Calculated properties

Calculations on CsEuScF7 (space group Cmcm) with PBEsol yield a Hubbard-I f-to-conduction-band excitation energy of 9.2 eV.

Calculations on Cs₃Eu₂Cl₉ (space group P3̄m1, #164) with PBEsol yield a Hubbard-I f-to-conduction-band excitation energy of 8.3 eV.